Calculated properties

gas-phase dissociation SiMe3(NEt2) → SiMe3 + NEt2 | ωB97M-V//ωB97X-D3(BJ) (remark: not checked against measurements) | BDE at 0 K 4.11 eV
gas-phase dissociation Al(CH2Ph)Cl2 → AlCl2 + CH2Ph | B2GP-PLYP-D3(BJ)//ωB97X-D3(BJ) (remark: not checked against measurements; spin-contaminated) | BDE at 0 K 3.13 eV
gas-phase dissociation SiMeF2 → SiF2 + CH3 | ωB97M-V//ωB97X-D3(BJ) (remark: not checked against measurements) | BDE at 0 K 1.64 eV
gas-phase dissociation Si(NMe2)3 → Si(NMe2)2 + NMe2 | r2SCAN-D4//ωB97X-D3(BJ) (remark: not checked against measurements) | BDE at 0 K 2.03 eV
the gas-phase dissociation AlCpH2 → AlH2 + Cp | CCSD(T)//ωB97X-D3(BJ) (remark: not checked against measurements) | BDE at 0 K 3.42 eV
gas-phase dissociation SnH(NMe2) → SnH + NMe2 | B2GP-PLYP-D3(BJ)//ωB97X-D3(BJ) (remark: not checked against measurements) | BDE at 0 K 2.79 eV
HCN + H channel of gas-phase H2CN dissociation, parent molecule: methaniminyl radical | PBE0-D3(BJ)//ωB97X-D3(BJ) (remark: not checked against measurements) | BDE at 0 K 1.32 eV
gas-phase dissociation Zr(NMe2) → Zr + NMe2 | CCSD(T)//ωB97X-D3(BJ) (remark: not checked against measurements; a ground state's spin is unsure; an atom's spin-orbit lowering may be too small) | BDE at 0 K 3.63 eV
gas-phase dissociation SiH3(NHtBu) → SiH2(NHtBu) + H | PBE0-D3(BJ)//ωB97X-D3(BJ) (remark: not checked against measurements) | BDE at 0 K 3.60 eV
the gas-phase dissociation HfCl3 → HfCl2 + Cl | ωB97M-V//ωB97X-D3(BJ) (remark: not checked against measurements) | BDE at 0 K 5.04 eV
dissociation of gaseous Mo(CO)4(OH2) into Mo(CO)3(OH2) and CO | PBE0-D3(BJ)//ωB97X-D3(BJ) (remark: not checked against measurements) | BDE at 0 K 1.65 eV
gas-phase dissociation RhCp(CO)(SMe2) → Rh(CO)(SMe2) + Cp | r2SCAN-D4//ωB97X-D3(BJ) (remark: not checked against measurements) | BDE at 0 K 3.44 eV
gas-phase dissociation Ru(EtCp)Et(CO) → Ru(EtCp)Et + CO | ωB97M-V//ωB97X-D3(BJ) (remark: not checked against measurements; far from the other functionals) | BDE at 0 K 2.03 eV
the gas-phase dissociation ZnHBr → ZnBr + H | CCSD(T)//ωB97X-D3(BJ) (remark: not checked against measurements) | BDE at 0 K 3.37 eV
gas-phase dissociation Cu(NEtMe) → Cu + NEtMe | CCSD(T)//ωB97X-D3(BJ) (remark: not checked against measurements) | BDE at 0 K 2.16 eV
gas-phase dissociation ZnCl(Me-amd) → Zn(Me-amd) + Cl, Me-amd: N,N'-dimethylacetamidinato | B2GP-PLYP-D3(BJ)//ωB97X-D3(BJ) (remark: not checked against measurements) | BDE at 0 K 4.62 eV
the gas-phase dissociation RhI(CO)2 → RhI(CO) + CO | r2SCAN-D4//ωB97X-D3(BJ) (remark: not checked against measurements; a ground state's spin is unsure) | BDE at 0 K 2.29 eV
CI + Br channel of gas-phase CBrI dissociation | r2SCAN-D4//ωB97X-D3(BJ) (remark: not checked against measurements) | BDE at 0 K 2.80 eV
gas-phase dissociation SiMe2(OEt) → SiMe(OEt) + CH3 | CCSD(T)//ωB97X-D3(BJ) (remark: not checked against measurements) | BDE at 0 K 2.15 eV
gas-phase dissociation Ga(allyl)Me2 → Ga(allyl)Me + CH3 | r2SCAN-D4//ωB97X-D3(BJ) (remark: not checked against measurements) | BDE at 0 K 2.92 eV
gas-phase dissociation SiH(OMe)2 → SiH(OMe) + OCH3 | PBE0-D3(BJ)//ωB97X-D3(BJ) (remark: not checked against measurements) | BDE at 0 K 3.30 eV
gas-phase dissociation AlCl(NEtMe) → AlCl + NEtMe | r2SCAN-D4//ωB97X-D3(BJ) (remark: not checked against measurements) | BDE at 0 K 2.00 eV
SbCl2(NH3) + Cl channel of gas-phase SbCl3(NH3) dissociation | PBE0-D3(BJ)//ωB97X-D3(BJ) (remark: not checked against measurements) | BDE at 0 K 3.45 eV
homolytic cleavage of the Y–H bond in gaseous YH | CCSD(T)//ωB97X-D3(BJ) (remark: not checked against measurements; an atom's spin-orbit lowering may be too small) | BDE at 0 K 2.85 eV